With PET-OMat-S (machine-learned potential), we obtain for MgAgPdZn [Pmmm] (remark: doubtful: the cell and its end members may not have kept one structure) an energy of mixing from MgAg2Zn and MgPd2Zn in the P4/mmm structure of 11.54 meV/atom.

With r2SCAN meta-GGA, we obtain for Mg2Ag3PdZn2 [Fmmm] (remark: doubtful: the cell and its end members may not have kept one structure) an energy of mixing from MgAg2Zn and MgPd2Zn in the P4/mmm structure of 15.16 meV/atom.